Calculated properties

According to HISS, the (100) face of LiNa$_2$PSe$_4$ in I$\bar{4}$ (14.2 Å thin film) has a calculated smallest direct gap of 2.923 eV.
According to LDA, Sb2AsS2 in C2/m has a calculated HOMO-LUMO gap of 0.082 eV.
According to GGA-PBEsol, the (110) face of PdPt$_3$W$_2$ in Pmm2 (4.5 Å thin film) has a specific surface energy of 2.24 J/m2.
At the HSE06 level, Ta on the Y site (site 2 of 2) in Ga$_4$Zn$_2$Y$_3$ in C2/m (substituted fraction x = 1/9) shows a density of states N(E) averaged over approximately E$_F$ ± 0.4 eV of 0.363 states/eV per atom.